Calculated properties

r²SCAN run on Zn2(BO3)Cl (space group #167) finished: Cl 3p orbital occupancy per atom = 5.7, occupied Cl 3p band center relative to the valence band maximum = -1.30 eV
r2SCAN+U run on Fe5O4F8 (space group #65) finished: Fe 3d orbital occupancy per atom = 5.6, occupied Fe 3d band center relative to the valence band maximum = -5.59 eV, O 2p orbital occupancy per atom = 5.1, occupied O 2p band center relative to the valence band maximum = -2.27 eV, F 2p orbital occupancy per atom = 5.7, occupied F 2p band center relative to the valence band maximum = -3.41 eV
r2SCAN+rVV10 run on C12H18S6 (space group #148) finished: C 2p orbital occupancy per atom = 3.1, H 1s orbital occupancy per atom = 0.7, occupied H 1s band center relative to the valence band maximum = -5.74 eV, S 3p orbital occupancy per atom = 4.3, occupied S 3p band center relative to the valence band maximum = -2.54 eV
r²SCAN run on HfZr2CoCu2Al3 (space group #38) finished: Hf 5d orbital occupancy per atom = 3.1, barycentre of the filled part of the Hf 5d band referenced to the Fermi energy = -2.02 eV, Zr 4d orbital occupancy per atom = 3.1, barycentre of the filled part of the Zr 4d band referenced to the Fermi energy = -1.85 eV, Co 3d orbital occupancy per atom = 8.0, barycentre of the filled part of the Co 3d band referenced to the Fermi energy = -1.61 eV
r²SCAN run on Ca2YAgAu2In3 (space group #38) finished: Y 4d orbital occupancy per atom = 2.1, barycentre of the filled part of the Y 4d band referenced to the Fermi energy = -2.42 eV, Ag 4d orbital occupancy per atom = 9.7, barycentre of the filled part of the Ag 4d band referenced to the Fermi energy = -5.40 eV, Au 5d orbital occupancy per atom = 9.7, barycentre of the filled part of the Au 5d band referenced to the Fermi energy = -4.93 eV
r2SCAN+rVV10 run on C8H20Cl4CuN2O4 (space group #14) finished: N 2p orbital occupancy per atom = 3.9, occupied N 2p band center relative to the valence band maximum = -8.07 eV, H 1s orbital occupancy per atom = 0.6, occupied H 1s band center relative to the valence band maximum = -6.46 eV, Cu 3d orbital occupancy per atom = 9.4, occupied Cu 3d band center relative to the valence band maximum = -2.16 eV
r²SCAN run on Sr2CaPd7Pt2 (space group R-3m) finished: Pd 4d orbital occupancy per atom = 9.4, barycentre of the filled part of the Pd 4d band referenced to the Fermi energy = -2.65 eV, Pt 5d orbital occupancy per atom = 9.2, barycentre of the filled part of the Pt 5d band referenced to the Fermi energy = -2.54 eV
r²SCAN run on Sc5Zr (space group P-62m) finished: Sc 3d orbital occupancy per atom = 1.8, barycentre of the filled part of the Sc 3d band referenced to the Fermi energy = -0.94 eV, Zr 4d orbital occupancy per atom = 3.3, barycentre of the filled part of the Zr 4d band referenced to the Fermi energy = -0.95 eV
r2SCAN+rVV10 run on Rb4HgBr7 (space group #12) finished: Rb 4p orbital occupancy per atom = 6.0, barycentre of the filled part of the Rb 4p band referenced to the Fermi energy = -10.49 eV, Hg 5d orbital occupancy per atom = 9.9, barycentre of the filled part of the Hg 5d band referenced to the Fermi energy = -7.23 eV, Br 4p orbital occupancy per atom = 5.6, barycentre of the filled part of the Br 4p band referenced to the Fermi energy = -2.38 eV
r2SCAN+rVV10 run on Cs2Rb3H5 (space group C2/m) finished: Cs 5p orbital occupancy per atom = 6.0, occupied Cs 5p band center relative to the valence band maximum = -8.21 eV, Rb 4p orbital occupancy per atom = 6.0, occupied Rb 4p band center relative to the valence band maximum = -10.64 eV, H 1s orbital occupancy per atom = 1.6, occupied H 1s band center relative to the valence band maximum = -0.49 eV
r²SCAN run on GdBi2O4F (space group #123) finished: Gd 5d orbital occupancy per atom = 1.1, occupied Gd 5d band center relative to the valence band maximum = -2.99 eV, Gd 4f orbital occupancy per atom = 7.1, occupied Gd 4f band center relative to the valence band maximum = -2.22 eV, Bi 6s orbital occupancy per atom = 1.7, occupied Bi 6s band center relative to the valence band maximum = -8.29 eV
r2SCAN+rVV10 run on Hg2TeS (space group R3m) finished: S 3p orbital occupancy per atom = 5.0, barycentre of the filled part of the S 3p band referenced to the Fermi energy = -3.34 eV
r²SCAN run on Zn13Ga3 (space group Amm2) finished: Zn 3d orbital occupancy per atom = 10, barycentre of the filled part of the Zn 3d band referenced to the Fermi energy = -7.66 eV, Ga 4s orbital occupancy per atom = 1.4, barycentre of the filled part of the Ga 4s band referenced to the Fermi energy = -6.85 eV, Ga 4p orbital occupancy per atom = 3.2, barycentre of the filled part of the Ga 4p band referenced to the Fermi energy = -3.45 eV
r²SCAN run on UCu2As2 (space group #164) finished: U 6d orbital occupancy per atom = 2.7, U 5f orbital occupancy per atom = 3.0, barycentre of the filled part of the U 5f band referenced to the Fermi energy = -0.59 eV, Cu 3d orbital occupancy per atom = 9.7, barycentre of the filled part of the Cu 3d band referenced to the Fermi energy = -2.87 eV, As 4s orbital occupancy per atom = 1.5
r2SCAN+U run on Na2PbNpI8 (space group #10) finished: I 5p orbital occupancy per atom = 5.3, occupied I 5p band center relative to the valence band maximum = -1.65 eV
r²SCAN run on SrCaSn(PO4)2 (space group #11) finished: O 2p orbital occupancy per atom = 5.1, occupied O 2p band center relative to the valence band maximum = -2.61 eV
r2SCAN+U run on Mn(HF2)2 (space group #70) finished: Mn 3d orbital occupancy per atom = 5.1, occupied Mn 3d band center relative to the valence band maximum = -1.22 eV, H 1s orbital occupancy per atom = 0.3, occupied H 1s band center relative to the valence band maximum = -7.66 eV, F 2p orbital occupancy per atom = 5.7, occupied F 2p band center relative to the valence band maximum = -3.91 eV
r²SCAN run on Ba3Ga2Si2 (space group #71) finished: Si 3p orbital occupancy per atom = 3.6, barycentre of the filled part of the Si 3p band referenced to the Fermi energy = -1.80 eV
r2SCAN+U run on PbCd2NpO6 (space group #146) finished: Np 6d orbital occupancy per atom = 1.7, occupied Np 6d band center relative to the valence band maximum = -3.79 eV, Np 5f orbital occupancy per atom = 3.6, occupied Np 5f band center relative to the valence band maximum = -1.76 eV, O 2p orbital occupancy per atom = 4.8, occupied O 2p band center relative to the valence band maximum = -2.52 eV
r²SCAN run on RbLiBaF4 (space group #63) finished: Rb 4p orbital occupancy per atom = 6.0, occupied Rb 4p band center relative to the valence band maximum = -6.87 eV, Ba 5p orbital occupancy per atom = 5.9, occupied Ba 5p band center relative to the valence band maximum = -8.74 eV, F 2p orbital occupancy per atom = 5.8, occupied F 2p band center relative to the valence band maximum = -0.87 eV
r²SCAN run on Y3MnB7 (space group #63) finished: Y 4d orbital occupancy per atom = 2.1, barycentre of the filled part of the Y 4d band referenced to the Fermi energy = -3.13 eV, Mn 3d orbital occupancy per atom = 5.7, barycentre of the filled part of the Mn 3d band referenced to the Fermi energy = -2.52 eV, B 2p orbital occupancy per atom = 2.5, barycentre of the filled part of the B 2p band referenced to the Fermi energy = -3.83 eV
r²SCAN run on MgPt7Sn2P2 (space group #139) finished: Pt 5d orbital occupancy per atom = 8.9, barycentre of the filled part of the Pt 5d band referenced to the Fermi energy = -3.53 eV, Sn 5s orbital occupancy per atom = 1.6, barycentre of the filled part of the Sn 5s band referenced to the Fermi energy = -7.08 eV, Sn 5p orbital occupancy per atom = 2.4, barycentre of the filled part of the Sn 5p band referenced to the Fermi energy = -3.30 eV
r2SCAN+rVV10 run on C13H13NO2 (space group #4) finished: C 2p orbital occupancy per atom = 2.8, occupied C 2p band center relative to the valence band maximum = -5.51 eV, H 1s orbital occupancy per atom = 0.6, occupied H 1s band center relative to the valence band maximum = -6.48 eV, O 2p orbital occupancy per atom = 4.3, occupied O 2p band center relative to the valence band maximum = -5.32 eV
r2SCAN+rVV10 run on Ba2PtSe (space group #166) finished: Ba 5p orbital occupancy per atom = 6.0, occupied Ba 5p band center relative to the valence band maximum = -11.93 eV, Pt 5d orbital occupancy per atom = 9.7, occupied Pt 5d band center relative to the valence band maximum = -0.70 eV, Se 4p orbital occupancy per atom = 5.4, occupied Se 4p band center relative to the valence band maximum = -0.99 eV